DFT results

Boltzmann equation in the hybrid HSE06 predicts that NiSO4 (Pnma) (temperature: 300) (remark: without scattering by spins) has an average lattice thermal conductivity at 300 K from the Boltzmann transport equation (HSE06) of 2.26 W m-1 K-1, a min. principal κ<sub>L</sub> (300 K, BTE, HSE06) of 1.90 W m-1 K-1 and a max-to-min anisotropy ratio of the phonon thermal conductivity at 300 K from HSE06 BTE calculations of 1.49.

Boltzmann equation in the hybrid HSE06 predicts that ZnCN2 (I-42d) (temperature: 300) has an average lattice thermal conductivity at 300 K from the Boltzmann transport equation (HSE06) of 7.58 W m-1 K-1, a min. principal κ<sub>L</sub> (300 K, BTE, HSE06) of 7.37 W m-1 K-1, a max-to-min anisotropy ratio of the phonon thermal conductivity at 300 K from HSE06 BTE calculations of 1.09, a HSE06 mean relative line width of the phonon modes at 300 K from the Peierls-Boltzmann equation of 1.94 % and an off-diagonal fraction κ<sub>OD</sub>/κ<sub>L</sub> at 300 K from phonon Boltzmann transport at the HSE06 level of 4.03 %.

Boltzmann equation in the hybrid HSE06 gives rhombohedral Sr<sub>6</sub>YGaB<sub>6</sub>O<sub>18</sub> (R-3) (temperature: 300) an average lattice thermal conductivity at 300 K from the Boltzmann transport equation (HSE06) of 1.69 W m-1 K-1, a min. principal κ<sub>L</sub> (300 K, BTE, HSE06) of 1.60 W m-1 K-1, a max-to-min anisotropy ratio of the phonon thermal conductivity at 300 K from HSE06 BTE calculations of 1.17, a HSE06 mean relative line width of the phonon modes at 300 K from the Peierls-Boltzmann equation of 3.05 % and an off-diagonal fraction κ<sub>OD</sub>/κ<sub>L</sub> at 300 K from phonon Boltzmann transport at the HSE06 level of 25.44 %.

Boltzmann equation in the hybrid HSE06 predicts that CuAu-type GaInAs<sub>2</sub> (temperature: 300) has an average lattice thermal conductivity at 300 K from the Boltzmann transport equation (HSE06) of 22.24 W m-1 K-1, a min. principal κ<sub>L</sub> (300 K, BTE, HSE06) of 19.96 W m-1 K-1, a max-to-min anisotropy ratio of the phonon thermal conductivity at 300 K from HSE06 BTE calculations of 1.17, a HSE06 mean relative line width of the phonon modes at 300 K from the Peierls-Boltzmann equation of 0.79 % and an off-diagonal fraction κ<sub>OD</sub>/κ<sub>L</sub> at 300 K from phonon Boltzmann transport at the HSE06 level of 0.22 %. In experiments on In0.5Ga0.5As (alloy, F-43m), the thermal conductivity is 0.05 W/(cm K) (polycrystal, lattice part, minimum of the alloy series).

Boltzmann equation in the hybrid HSE06 predicts that rhombohedral Pd<sub>2</sub>KO<sub>3</sub> (R-3m) (temperature: 300) has an average lattice thermal conductivity at 300 K from the Boltzmann transport equation (HSE06) of 9.13 W m-1 K-1, a min. principal κ<sub>L</sub> (300 K, BTE, HSE06) of 2.71 W m-1 K-1, a max-to-min anisotropy ratio of the phonon thermal conductivity at 300 K from HSE06 BTE calculations of 4.56, a HSE06 mean relative line width of the phonon modes at 300 K from the Peierls-Boltzmann equation of 0.89 % and an off-diagonal fraction κ<sub>OD</sub>/κ<sub>L</sub> at 300 K from phonon Boltzmann transport at the HSE06 level of 2.87 %.

Boltzmann equation in the hybrid HSE06 gives tetragonal AlGaAg<sub>2</sub>S<sub>4</sub> (I-4) (temperature: 300) an average lattice thermal conductivity at 300 K from the Boltzmann transport equation (HSE06) of 1.30 W m-1 K-1, a min. principal κ<sub>L</sub> (300 K, BTE, HSE06) of 1.13 W m-1 K-1, a max-to-min anisotropy ratio of the phonon thermal conductivity at 300 K from HSE06 BTE calculations of 1.22, a HSE06 mean relative line width of the phonon modes at 300 K from the Peierls-Boltzmann equation of 3.60 % and an off-diagonal fraction κ<sub>OD</sub>/κ<sub>L</sub> at 300 K from phonon Boltzmann transport at the HSE06 level of 9.00 %.

Boltzmann equation in the hybrid HSE06 predicts that trigonal Nb<sub>4</sub>Ba<sub>5</sub>O<sub>15</sub> (P-3m1) (temperature: 300) has an average lattice thermal conductivity at 300 K from the Boltzmann transport equation (HSE06) of 2.09 W m-1 K-1, a min. principal κ<sub>L</sub> (300 K, BTE, HSE06) of 1.58 W m-1 K-1, a max-to-min anisotropy ratio of the phonon thermal conductivity at 300 K from HSE06 BTE calculations of 1.49, a HSE06 mean relative line width of the phonon modes at 300 K from the Peierls-Boltzmann equation of 3.29 % and an off-diagonal fraction κ<sub>OD</sub>/κ<sub>L</sub> at 300 K from phonon Boltzmann transport at the HSE06 level of 25.84 %.

Boltzmann equation in the hybrid HSE06 gives NaSb3O4Br2 (Amm2) (temperature: 300) an average lattice thermal conductivity at 300 K from the Boltzmann transport equation (HSE06) of 1.81 W m-1 K-1, a min. principal κ<sub>L</sub> (300 K, BTE, HSE06) of 0.79 W m-1 K-1, a max-to-min anisotropy ratio of the phonon thermal conductivity at 300 K from HSE06 BTE calculations of 2.96, a HSE06 mean relative line width of the phonon modes at 300 K from the Peierls-Boltzmann equation of 6.43 % and an off-diagonal fraction κ<sub>OD</sub>/κ<sub>L</sub> at 300 K from phonon Boltzmann transport at the HSE06 level of 20.06 %.

Boltzmann equation in the hybrid HSE06 predicts that monoclinic Sn<sub>2</sub>Be<sub>2</sub>As<sub>3</sub>P (C2) (temperature: 300) has an average lattice thermal conductivity at 300 K from the Boltzmann transport equation (HSE06) of 26.32 W m-1 K-1, a min. principal κ<sub>L</sub> (300 K, BTE, HSE06) of 25.32 W m-1 K-1, a max-to-min anisotropy ratio of the phonon thermal conductivity at 300 K from HSE06 BTE calculations of 1.06, a HSE06 mean relative line width of the phonon modes at 300 K from the Peierls-Boltzmann equation of 0.38 % and an off-diagonal fraction κ<sub>OD</sub>/κ<sub>L</sub> at 300 K from phonon Boltzmann transport at the HSE06 level of 0.11 %.

Boltzmann equation in the hybrid HSE06+D3 gives MoTeSe (P-3m1) (temperature: 300) an average lattice thermal conductivity at 300 K from the Boltzmann transport equation (HSE06) of 23.78 W m-1 K-1, a min. principal κ<sub>L</sub> (300 K, BTE, HSE06) of 3.98 W m-1 K-1, a max-to-min anisotropy ratio of the phonon thermal conductivity at 300 K from HSE06 BTE calculations of 8.46, a HSE06 mean relative line width of the phonon modes at 300 K from the Peierls-Boltzmann equation of 0.28 % and an off-diagonal fraction κ<sub>OD</sub>/κ<sub>L</sub> at 300 K from phonon Boltzmann transport at the HSE06 level of 0.14 %.